* WCo2Pt(100) surface (I-4m2, tetragonal), thickness t = 3.7 Å: hybrid DFT (HSE06) net magnetic moment 0.92 μB per atom
* AgZnBi (C2/m, monoclinic): r²SCAN+SOC density of states within about 0.4 eV of the Fermi level 0.275 states/eV per atom